amorphous InGaZnO4, Ga atom (bonded to 4 O; 3.82 Å from the defect) at an O vacancy holding one H (charge +1; as H on metal; the missing O was bonded to 3 In and 1 Ga; nearest metals In at 2.1 Å, In at 2.2 Å, Ga at 2.3 Å, In at 2.3 Å and Ga at 3.3 Å) | LAK on r2SCAN geometries (remark: such values missed their lab check; a learned potential made the glass) | ⁷¹Ga quadrupole coupling constant (C_Q): 24.9 MHz